First-principles data

wurtzite ZnO (space group P63mc), +1.5% uniaxial strain along [11-20]; HSE06@PBE; calculated band-gap energy: 2.56 eV [measured: unstrained ZnO (P63mc): band gap 3.2 eV (300 K)]
wurtzite CuCl (space group P63mc, hexagonal); PBE0; calculated band-gap energy: 2.33 eV [measured: CuCl (γ): band gap 3.39 eV (0 K, direct)]
LuScF6 (space group P-3m1); PBE; calculated band-gap energy: 5.85 eV
cubic ZrBaO3 (space group Pm-3m, cubic); r2SCAN; calculated band-gap energy: 3.72 eV [measured: band gap 5.3 eV (cubic perovskite)]